Sc$_{3}$GaAl$_{2}$N$_{6}$ in Cm; PET-OMAD-S (machine-learned potential); lowest zone-centre optic mode frequency (negative when imaginary): 123.9 cm-1
ZrN in P6$_{3}$/mmc, -1% [1-100] uniaxial strain; SevenNet-l3i5 (machine-learned potential); lowest zone-centre optic mode frequency (negative when imaginary): 168.9 cm-1
HfSiO4 in F-43m, -0.8% biaxial strain in the (001) plane; DFT (PBE); lowest zone-centre optic mode frequency (negative when imaginary): 28.17 cm-1; one-third of the trace of the high-frequency dielectric tensor: 2.233; directionally averaged long-wavelength refractive index: 1.494; linear birefringence (e-ray index minus o-ray index): 0.010; vs measured: unstrained HfSiO4 (phase not stated): electronic permittivity 3.8
hexagonal GaTe in P6$_{3}$/mmc; PBE+D3(BJ); lowest zone-centre optic mode frequency (negative when imaginary): 19.16 cm-1
CuAg2Sn in Fm-3m; DFT (PBEsol); lowest zone-centre optic mode frequency (negative when imaginary): 96.38 cm-1
Janus SnSSe; DFT-LDA; lowest zone-centre optic mode frequency (negative when imaginary): 149.8 cm-1
WCoCu in P3112; MACE-MPA-0 (machine-learned potential); lowest zone-centre optic mode frequency (negative when imaginary): 57.14 cm-1
PdTe$_{2}$ in P-3m1, ε$_{biax}$ = -1% in the (0001) plane; MACE-MPA-0 (machine-learned potential); lowest zone-centre optic mode frequency (negative when imaginary): 67.93 cm-1
ordered Ge$_{0.3}$Si$_{0.7}$ in Imm2; Tersoff (force field); lowest zone-centre optic mode frequency (negative when imaginary): 101.9 cm-1
TiSi in Cmmm, +1% uniaxial strain along [010]; DFT (PBEsol); lowest zone-centre optic mode frequency (negative when imaginary): 134.5 cm-1
HfZr in R-3m; DFT (PBEsol); lowest zone-centre optic mode frequency (negative when imaginary): 59.80 cm-1
Bi$_{5}$AsSe$_{4}$Te$_{5}$ in P3m1; GFN1-xTB (tight binding); lowest zone-centre optic mode frequency (negative when imaginary): -56.36 cm-1
Zn3Ga2O6 in R3m; MACE-MPA-0 (machine-learned potential); lowest zone-centre optic mode frequency (negative when imaginary): 56.49 cm-1
CdSiBi$_{2}$ in P-4m2; DFT (PBE); lowest zone-centre optic mode frequency (negative when imaginary): 24.07 cm-1
Ba$_{6}$CN$_{2}$Te in P-6m2; MACE-MPA-0 (machine-learned potential); lowest zone-centre optic mode frequency (negative when imaginary): -203.2 cm-1
Ru$_{2}$P in Fm-3m; DFT (PBEsol); lowest zone-centre optic mode frequency (negative when imaginary): 207.8 cm-1
SrCdRuO$_{4}$ in I4mm; MACE-MPA-0 (machine-learned potential); lowest zone-centre optic mode frequency (negative when imaginary): -99.04 cm-1
Hg5Se4Te in I-4m2, +1% uniaxial strain along [001]; Stillinger-Weber (force field); lowest zone-centre optic mode frequency (negative when imaginary): 32.90 cm-1
cubic ZrO$_{2}$ in Fm-3m; DFT (PBE); lowest zone-centre optic mode frequency (negative when imaginary): 219.9 cm-1; one-third of the trace of the high-frequency dielectric tensor: 5.806; directionally averaged long-wavelength refractive index: 2.410; linear birefringence (e-ray index minus o-ray index): 0.000; vs measured: electronic permittivity 4.8 (cubic), refractive index 2.15 (cubic, probably yttria-stabilised); ZrO2 (phase not stated): size of the birefringence 0.07
fluorite TiO2 in Fm-3m; PET-OMat-S (machine-learned potential); lowest zone-centre optic mode frequency (negative when imaginary): -48.46 cm-1
PbSnS$_{2}$ in R-3m; DFT (PBE); lowest zone-centre optic mode frequency (negative when imaginary): -38.93 cm-1
CdSiSb$_{2}$ in P4/mmm; DFT (PBEsol); lowest zone-centre optic mode frequency (negative when imaginary): 46.68 cm-1
CsKPtF$_{6}$ in F-43m; DFT (PBEsol); lowest zone-centre optic mode frequency (negative when imaginary): 31.79 cm-1
CoPdSi2 in P21; PET-OMat-S (machine-learned potential); lowest zone-centre optic mode frequency (negative when imaginary): 97.27 cm-1
MoSiC$_{2}$ in P3m1, ε$_{biax}$ = +1% in the (10-10) plane; r2SCAN meta-GGA; lowest zone-centre optic mode frequency (negative when imaginary): 166.3 cm-1
NiSi in Pmmn, +1.2% uniaxial strain along [010]; DFT (PBEsol); lowest zone-centre optic mode frequency (negative when imaginary): 177.3 cm-1
K$_{4}$HI$_{3}$ in P4/mmm; PBE+D3; lowest zone-centre optic mode frequency (negative when imaginary): -173.8 cm-1
ordered Ta$_{0.5}$Nb$_{0.5}$N in Imm2; PET-MAD-S 1.6 (machine-learned potential); lowest zone-centre optic mode frequency (negative when imaginary): 187.9 cm-1
ScSbSe3 in R3m; PET-OMAD-S+D3(BJ) (machine-learned potential); lowest zone-centre optic mode frequency (negative when imaginary): 56.93 cm-1
SrCaRu$_{2}$O$_{6}$ in Imm2; SevenNet-l3i5 (machine-learned potential); lowest zone-centre optic mode frequency (negative when imaginary): 31.39 cm-1
α-LiAlO$_{2}$, +2.4% biaxial (0001) strain at constant perpendicular cell length; DFT (PBEsol); lowest zone-centre optic mode frequency (negative when imaginary): 228.0 cm-1; one-third of the trace of the high-frequency dielectric tensor: 3.155; directionally averaged long-wavelength refractive index: 1.776; linear birefringence (e-ray index minus o-ray index): -0.071; vs measured: unstrained LiAlO2 (orthorhombic, Pna21): refractive index 1.604 (at 589 nm, least principal value)
Cd$_{2}$As$_{2}$O$_{7}$ in C2/m, same cell size and shape as Mg$_{2}$As$_{2}$O$_{7}$; DFT (PBEsol); lowest zone-centre optic mode frequency (negative when imaginary): -162.1 cm-1; one-third of the trace of the high-frequency dielectric tensor: 3.891; directionally averaged long-wavelength refractive index: 1.972